DFT results

We ran HSE06 hybrid DFT on an N dangling bond plus added H (two Si back-bonds) near the Si3N4/Al0.25Ga0.75N polar-face interfaces (5.4 Å deep in a-Si3N4 beyond interface no. 1 (metal-polar Al0.25Ga0.75N(0001))) (remark: one site in one model; a lower structure may be missing; the defect moves or rebonds away from this site; not checked against measurements) and found that its binding energy of H relative to an interstitial H 5.7 Å into the amorphous Si3N4, EF at the conduction-band minimum of Al0.25Ga0.75N (positive = bound) is -0.21 eV.